When NbRuSi (niobium ruthenium silicide) in P-6m2 is calculated with r2SCAN+rVV10, the mean density of states in a window of roughly ±0.2 eV centred on EF is 0.489 states/eV per atom and the Fermi velocity averaged over the Fermi surface is 5.693 10⁵ m/s.
When WTaRuNi intermetallic in Pmmm (in the unit cell of WMoRuNi) is calculated with WC, the mean density of states in a window of roughly ±0.2 eV centred on EF is 0.689 states/eV per atom, the Fermi velocity averaged over the Fermi surface is 5.164 10⁵ m/s and the maximum spin magnetic moment on a single atom is 0.000 μB.
We ran BLYP on IrAgIn2 in Pmmm and found that its mean density of states in a window of roughly ±0.2 eV centred on EF is 0.339 states/eV per atom and its Fermi velocity averaged over the Fermi surface is 7.919 10⁵ m/s.
We ran HSE06 on ScIrSi3 (scandium iridium silicide) in I4mm (in the unit cell of YIrSi3) and found that its mean density of states in a window of roughly ±0.2 eV centred on EF is 0.209 states/eV per atom.
When Sr2MgAg intermetallic in R3m is calculated with PBEsol, the mean density of states in a window of roughly ±0.2 eV centred on EF is 0.760 states/eV per atom, the Fermi velocity averaged over the Fermi surface is 4.687 10⁵ m/s, the shear modulus (VRH average) is 7.69 GPa, the modulus of elasticity (Hill average) is 20.28 GPa, the stiffness matrix element C11 is 35.92 GPa and the stiffness matrix element C12 is 20.38 GPa.
We ran AM05 on Cu2AuIn intermetallic in P4/mmm and found that its mean density of states in a window of roughly ±0.2 eV centred on EF is 0.263 states/eV per atom and its Fermi velocity averaged over the Fermi surface is 11.59 10⁵ m/s.
We ran PBEsol on CdB (cadmium boride) in R-3m (in the unit cell of MgB) and found that its mean density of states in a window of roughly ±0.2 eV centred on EF is 0.251 states/eV per atom, its Fermi velocity averaged over the Fermi surface is 9.720 10⁵ m/s, its direction-averaged Drude plasma frequency is 8.293 eV, its in-plane Drude plasma frequency is 8.499 eV, its bare c-axis plasma frequency ωp,c is 7.864 eV and its product of resistivity and electron mean free path, averaged over directions is 9.156 10⁻¹⁶ Ω m².
When Y2ZnIn in Fm-3m (+0.5% biaxial strain in the (110) plane) is calculated with LDA, the mean density of states in a window of roughly ±0.2 eV centred on EF is 0.769 states/eV per atom and the Fermi velocity averaged over the Fermi surface is 3.088 10⁵ m/s.
We ran SOGGA on RhPdZnAl intermetallic in P4mm (-1.5% uniaxial strain parallel to [110]) and found that its mean density of states in a window of roughly ±0.2 eV centred on EF is 0.340 states/eV per atom, its Fermi velocity averaged over the Fermi surface is 5.587 10⁵ m/s, its elastic strain energy is 2.327 meV atom⁻¹ and its longitudinal stress in uniaxial tension (+) or compression (−) is -3.034 GPa.
We ran LDA (VWN) on ordered Zr0.5Ti0.5Te2 in P2/m (remark: doubtful) and found that its mean density of states in a window of roughly ±0.2 eV centred on EF is 0.377 states/eV per atom.
We ran PBEsol on Ca3Pd2 intermetallic in Immm and found that its mean density of states in a window of roughly ±0.2 eV centred on EF is 0.459 states/eV per atom, its shear modulus (VRH average) is 16.40 GPa, its modulus of elasticity (Hill average) is 43.95 GPa, its direction-averaged Drude plasma frequency is 4.028 eV, its product of resistivity and electron mean free path, averaged over directions is 17.61 10⁻¹⁶ Ω m² and its ν (Hill average) is 0.340.
When Nb5Al intermetallic in Cmmm is calculated with r2SCAN, the mean density of states in a window of roughly ±0.2 eV centred on EF is 0.855 states/eV per atom, the direction-averaged Drude plasma frequency is 4.693 eV and the product of resistivity and electron mean free path, averaged over directions is 9.799 10⁻¹⁶ Ω m².
When SrMgRh2N2 (strontium magnesium rhodium nitride) in P4/mmm is calculated with PBEsol, the mean density of states in a window of roughly ±0.2 eV centred on EF is 0.465 states/eV per atom.
We ran PBEsol+SOC on RuIr intermetallic in P4/nmm (in the unit cell of RuNi) and found that its mean density of states in a window of roughly ±0.2 eV centred on EF is 0.761 states/eV per atom and its Fermi velocity averaged over the Fermi surface is 7.009 10⁵ m/s.
We ran r2SCAN on AlPdGa intermetallic in P-6m2 and found that its mean density of states in a window of roughly ±0.2 eV centred on EF is 0.322 states/eV per atom, its Fermi velocity averaged over the Fermi surface is 7.206 10⁵ m/s, its direction-averaged Drude plasma frequency is 5.896 eV, its in-plane Drude plasma frequency is 5.885 eV, its bare c-axis plasma frequency ωp,c is 5.919 eV and its product of resistivity and electron mean free path, averaged over directions is 12.03 10⁻¹⁶ Ω m².
When Nb3C (niobium carbide) in Immm is calculated with r2SCAN+rVV10, the mean density of states in a window of roughly ±0.2 eV centred on EF is 0.632 states/eV per atom and the Fermi velocity averaged over the Fermi surface is 3.612 10⁵ m/s.
When Ti4Zn in I4/mmm is calculated with PBEsol, the mean density of states in a window of roughly ±0.2 eV centred on EF is 1.200 states/eV per atom, the shear modulus (VRH average) is 42.84 GPa, the modulus of elasticity (Hill average) is 114.4 GPa, the stiffness matrix element C11 is 167.0 GPa, the stiffness matrix element C12 is 72.00 GPa and the stiffness matrix element C13 is 103.7 GPa.
Experiment gives MnAlGe (Cu2Sb type, P4/nmm) at ambient pressure an ordered moment of 1.7 μB (for Mn, M(I) site). When Cu2Sb-type MnAlGe in P4/nmm (at 5 GPa) is calculated with r2SCAN+rVV10, the mean density of states in a window of roughly ±0.2 eV centred on EF is 0.298 states/eV per atom, the spin polarization near the Fermi level is 41.65 % and the maximum spin magnetic moment on a single atom is 2.457 μB.
When MgScTi intermetallic in P4/nmm is calculated with HISS, the mean density of states in a window of roughly ±0.2 eV centred on EF is 0.650 states/eV per atom.
When VTaCSe2 in P3m1 (-0.75% biaxial strain in the (11-20) plane) is calculated with r2SCAN+D3(BJ), the mean density of states in a window of roughly ±0.2 eV centred on EF is 0.216 states/eV per atom, the elastic strain energy is 1.081 meV atom⁻¹ and the average in-plane stress (tensile positive) is -1.449 GPa.
We ran r2SCAN+rVV10 on Sc2AgGa3 in P3m1 and found that its mean density of states in a window of roughly ±0.2 eV centred on EF is 0.249 states/eV per atom.
When ordered RuGa0.5Al0.5 in P4/mmm is calculated with r2SCAN, the mean density of states in a window of roughly ±0.2 eV centred on EF is 0.802 states/eV per atom, the Fermi velocity averaged over the Fermi surface is 4.632 10⁵ m/s, the direction-averaged Drude plasma frequency is 7.420 eV, the in-plane Drude plasma frequency is 7.445 eV, the bare c-axis plasma frequency ωp,c is 7.370 eV and the product of resistivity and electron mean free path, averaged over directions is 6.039 10⁻¹⁶ Ω m².
When La2Si3 (lanthanum silicide) in Imm2 is calculated with PBEsol, the mean density of states in a window of roughly ±0.2 eV centred on EF is 0.376 states/eV per atom and the direction-averaged Drude plasma frequency is 1.688 eV.
When Ni2C (nickel carbide) in I4/mcm (at a pressure of 8 GPa) is calculated with r2SCAN+SOC, the mean density of states in a window of roughly ±0.2 eV centred on EF is 0.325 states/eV per atom.